Computed values

Compound; System; Method; Remark; Summed IAO partial charge of the outer waters [e]
HBr in aqueous solution; singlet; ωB97M-V/SMD//B3LYP-D4 with 12 explicit outer waters; a species often fell apart among outer waters; 0.00
Ge(H3SiO4)(OH)4⁻ (aq); "trigonal bipyramidal, singlet, ligand bound by 1 O, protonated at O ×3; ligand, in any protonation state: silicate"; ωB97M-V/SMD//B3LYP-D4 with 12 explicit outer waters; -; -0.18
[Au(C2H4NO2)(H2O)] dissolved in water; "linear, singlet, ligand bound by 1 amine N; ligand, in any protonation state: glycinate"; ωB97M-V/SMD//B3LYP-D4 with 12 explicit outer waters; -; -0.04
aqueous [VF(H2O)5]⁺; octahedral, quartet; ωB97M-V/SMD//B3LYP-D4 with 12 explicit outer waters; -; 0.27
aqueous [ZrF(OH)(H2O)6]²⁺; dodecahedral, singlet; ωB97M-V/SMD//B3LYP-D4 with 12 explicit outer waters; -; 0.64
B(H3SiO4)(OH)3⁻ (aq); "tetrahedral, singlet, ligand bound by 1 O, protonated at O ×3; ligand, in any protonation state: silicate"; ωB97M-V/SMD//B3LYP-D4 with 12 explicit outer waters; -; -0.14
[Ti(C2H4NO2)2(OH)2] dissolved in water; "octahedral, singlet, ligand bound by 2 amine N and 2 carboxyl O; ligand, in any protonation state: glycinate"; ωB97M-V/SMD//B3LYP-D4 with 12 explicit outer waters; -; 0.02
[Cu(C2HO4)(H2O)2] dissolved in water; "roughly seesaw, singlet, ligand bound by 2 carboxyl O, protonated at carboxyl O; ligand, in any protonation state: oxalate"; ωB97M-V/SMD//B3LYP-D4 with 12 explicit outer waters; -; 0.13
[MoO2(C6H4NO2)(OH)(H2O)] dissolved in water; "octahedral, singlet, ligand bound by 1 carboxyl O and 1 ring N; ligand, in any protonation state: picolinate"; ωB97M-V/SMD//B3LYP-D4 with 12 explicit outer waters; a structure keeps a stray imaginary mode; 0.11
aqueous [Pt(NH3)2(OH)(H2O)]⁺; square planar, singlet; ωB97M-V/SMD//B3LYP-D4 with 12 explicit outer waters; -; 0.10
[La(C3H2O4)(H2O)8]⁺ in aqueous solution; "capped square antiprismatic, singlet, ligand bound by 1 carboxyl O; ligand, in any protonation state: malonate"; ωB97M-V/SMD//B3LYP-D4 with 12 explicit outer waters; -; 0.20
[NbOCl(OH)2(H2O)2] dissolved in water; octahedral, S = 0; ωB97M-V/SMD//B3LYP-D4 with 12 explicit outer waters; -; 0.21
TeO(HO2)3(OH)2⁻ (aq); "octahedral, singlet, ligand bound by 3 O, protonated at O ×3; ligand, in any protonation state: peroxide"; ωB97M-V/SMD//B3LYP-D4 with 12 explicit outer waters; -; -0.07
aqueous [Ru(NH3)5(H2O)]²⁺; octahedral, singlet; ωB97M-V/SMD//B3LYP-D4 with 12 explicit outer waters; -; 0.23
Ru(P2O7)(H2O)4⁻ (aq); "octahedral, doublet, ligand bound by 2 phosphoryl O; ligand, in any protonation state: pyrophosphate"; ωB97M-V/SMD//B3LYP-D4 with 12 explicit outer waters; -; -0.06
[Fe(C3H5O3)(H2O)4]²⁺(aq); "octahedral, sextet, ligand bound by 1 alcohol O and 1 carboxyl O, protonated at carboxyl O; ligand, in any protonation state: L-lactate"; ωB97M-V/SMD//B3LYP-D4 with 12 explicit outer waters; -; 0.65